1. TaIrTe₄, 2D sheet: r2SCAN workfunction 4.46 eV